First-principles data

We ran r2SCAN+rVV10 on the etch step (*O)3Si(OH) + HI(g) → (*O)3SiI + H2O(g) (HI replacing OH) on amorphous SiO2 with 4.1 OH per nm² (at a site where one Si atom starts bonded to O at 1.59, O at 1.61, O at 1.64, O at 1.65 Å, 1.45 nm² cell) (remark: one patch of a glass that a learned potential made; one site of one small amorphous model; the surface is metastable, as it has a lower form) and found that its q$_{TS}$(Si) of the reacting atom (Bader) is 3.06 e, its q$_{TS}$(O) of the reacting atom (Bader) is -1.22 e, its q$_{TS}$(I) of the reacting atom (Bader) is -0.54 e and its q$_{TS}$(H) of the reacting atom (Bader) is 0.60 e.